Calculated properties

Formula	System	Theory	Remark	Result
bare rutile GeO2(110)	etch step *Ge + *OH + HCl(g) → *Ge-Cl + H2O(g) (HCl turning OH into H2O; once the site has reacted with 1 HCl), 1.07 nm² cell	rev-vdW-DF2//r2SCAN+rVV10	not checked against measurements; a better way to the gas may need less; sensitive to the slab's thickness	ΔE_overall (maximum of later-state minus earlier-state energy, incl. desorption) 2.01 eV
hafnon (hafnium(IV) silicate)	Sn substituting for Hf, spin state with total moment 1 μB for defect charge +1 and 0 μB for defect charge 0	DD-r2SCAN	-	configuration coordinate displacement ΔQ for the +1/0 transition 3.54 amu^½ Å; largest shift in atomic position between the relaxed +1 and 0 charge states 0.35 Å